Calculated properties

r²SCAN run on tetragonal Ti₂Mo₂MnAlSi₂ in I4/m finished: largest site-resolved magnetic moment = 2.89 μB, saturation magnetisation μ_0M_s = 0.00 T, magnitude of the spin polarization at the Fermi level = 0.00 %, energy of the lowest non-ferromagnetic order relative to the ferromagnetic state = -27 meV per magnetic atom